When Cu2 Mg1 S2 Si1 Te2 (Fmm2) is calculated with DFT (LDA), the electron band mass is 0.18 m_e.